Simulation summary

Task: estimate the r2SCAN result for Sc8InAl2 (Immm).
Answer: average QTAIM atomic volume of Sc 16.2 Å^3, average QTAIM atomic volume of In 42.0 Å^3 and average QTAIM atomic volume of Al 39.2 Å^3

Task: estimate the r2SCAN result for Cu2H3Rb (Cmcm).
Answer: electron density-of-states effective mass 1.0 m₀, N_c at 300 K 2.7e+19 cm⁻³, E_CB2 − E_CB1 0.00 eV, effective hole mass 1.5 m₀, hole density-of-states effective mass 9.0 m₀ and valence band effective density of states N_v at 300 K 6.8e+20 cm⁻³

Task: estimate the r2SCAN+rVV10 result for Ba2S3Zn (Pnma).
Answer: bulk modulus divided by modulus of rigidity 1.71, compressional wave velocity 4.35 km s⁻¹, transverse elastic wave velocity v_t 2.49 km s⁻¹, average sound velocity 2.77 km s⁻¹, Debye characteristic temperature 277 K and κ_L,min 0.59 W m⁻¹ K⁻¹

Q: What does r2SCAN give for La3MnAl3Si2 (P-62m)?
A: The electron occupation of the 5d subshell per lanthanum atom is 2.3, the occupied La 5d band centre relative to E_F is -2.34 eV, the electron occupation of the 4f subshell per lanthanum atom is 0.2, the occupied La 4f band centre relative to E_F is -1.70 eV, the electron occupation of the 3d subshell per manganese atom is 5.6 and the occupied Mn 3d band centre relative to E_F is -3.05 eV.

Task: estimate the r2SCAN+rVV10 result for OSeTl4 (P21/m).
Answer: electron occupation of the 4p subshell per selenium atom 4.5 and Se 4p-band center vs. VBM (occupied states) -2.28 eV

Q: What does r2SCAN give for Zn4GaAl4 (I4/mmm)?
A: The electron occupation of the 3p subshell per aluminum atom is 2.5 and the occupied Al 3p band centre relative to E_F is -4.53 eV.

Q: What does r2SCAN give for Mg2Ni12P7 (P-3)?
A: The formation energy from the elements is -0.57 eV per atom.

Q: What does r2SCAN give for Li2NpSe4Sr (P2/m)?
A: The electron effective mass m_e* along the b direction is 3.8 m₀, the conduction-band effective mass at 2° from [10−1] is 12 m₀ and the conduction-band effective mass at 6° from [101] is 50 m₀.

Q: What does r2SCAN+rVV10 give for Br6KNa2Sc (R3)?
A: The electron density-of-states effective mass is 23 m₀, the N_c at 300 K is 2.7e+21 cm⁻³, the E_CB2 − E_CB1 is 0.01 eV, the effective hole mass is 15 m₀, the hole density-of-states effective mass is 23 m₀ and the valence band effective density of states N_v at 300 K is 2.8e+21 cm⁻³.

Q: What does HSE06 give for Ag2FeI4 (I-42m)?
A: The calculated lowest direct bandgap is 2.92 eV and the calculated SOC-corrected band gap is 2.68 eV.

Task: estimate the r2SCAN result for Ti3Au4Sn4 (I-42m).
Answer: E_above_hull 0.0 meV per atom, energy of cohesion 4.06 eV per atom, calculated density 9.42 g/cm^3 and SOC-corrected formation energy -0.385 eV per atom

Q: What does r2SCAN+rVV10 give for ZrGeTeSe3 (Cmc21)?
A: The average QTAIM atomic volume of Zr is 13.7 Å^3, the average QTAIM atomic volume of Ge is 18.5 Å^3, the average QTAIM atomic volume of Te is 35.6 Å^3 and the average QTAIM atomic volume of Se is 29.2 Å^3.

Q: What does r2SCAN give for As4Au (P21/c)?
A: The absorptive part of the interband relative permittivity at 0.5 eV is 18, the absorptive part of the interband relative permittivity at 0.75 eV is 17, the absorptive part of the interband relative permittivity at 1 eV is 15, the absorptive part of the interband relative permittivity at 1.25 eV is 14, the absorptive part of the interband relative permittivity at 1.5 eV is 15 and the absorptive part of the interband relative permittivity at 2 eV is 16.

Task: estimate the r2SCAN result for Pd5Rh (P4/mmm).
Answer: magnetic moment per atom 0.57 μB/atom

Q: What does r2SCAN give for AuOZr2 (Cmcm)?
A: The Zr–O nearest-neighbor distance is 2.25 Å and the shortest Au–Au bond length is 2.76 Å.

Task: estimate the r2SCAN+rVV10 shifted to the HSE06 gap result for AgCl6Fr2Yb (Fm-3m).
Answer: static refractive index n(0) 1.90, electronic dielectric constant 3.60, n(589 nm) 2.09, threshold energy for direct absorption of 1 per micrometer 2.65 eV, calculated absorption edge offset above E_g 0.04 eV and threshold energy for direct absorption of 10 per micrometer 2.78 eV

Q: What does r2SCAN give for InRh2Si2 (I4/mmm)?
A: The DOS at the Fermi level is 0.26 per eV per atom.

Q: What does r2SCAN give for Ag3Au4Cu (I4/mmm)?
A: The average QTAIM atomic volume of Cu is 11.9 Å^3, the average QTAIM atomic volume of Ag is 15.6 Å^3 and the average QTAIM atomic volume of Au is 18.7 Å^3.

Q: What does r2SCAN+rVV10 give for GeRbSe3Y (P21/m)?
A: The EFG tensor eigenvalue V_zz for Ge is -8.15 ×10²¹ V/m², the EFG asymmetry (Ge) is 0.32, the Ge quadrupolar coupling constant C_Q (absolute value) is 38.6 MHz and the highest-frequency Ge NQR line is 6.38 MHz.

Q: What does r2SCAN+rVV10 give for Ba2Ga (I4/mmm)?
A: The B is 14.1 GPa.

Task: estimate the r2SCAN result for BLaPt4 (P6/mmm).
Answer: average QTAIM atomic volume of La 19.7 Å^3, average QTAIM atomic volume of Pt 18.6 Å^3 and average QTAIM atomic volume of B 6.4 Å^3

Q: What does r2SCAN + spin-orbit coupling give for RbAuC2 (P4/mmm)?
A: The r2SCAN band gap with spin-orbit coupling is 1.85 eV.

Task: estimate the r2SCAN+rVV10 result for BaSr2Po3 (P-3m1).
Answer: conduction-band effective mass parallel to the ab plane 0.36 m₀ and electron m* (∥ c) 0.37 m₀

Q: What does r2SCAN give for HfZr2PdCu2Al3 (Amm2) (remark: metallic, and in good metals electrons carry most of the heat)?
A: The bulk modulus divided by modulus of rigidity is 1.81, the compressional wave velocity is 5.72 km s⁻¹, the transverse elastic wave velocity v_t is 3.23 km s⁻¹, the average sound velocity is 3.59 km s⁻¹, the Debye characteristic temperature is 418 K and the κ_L,min is 1.0 W m⁻¹ K⁻¹.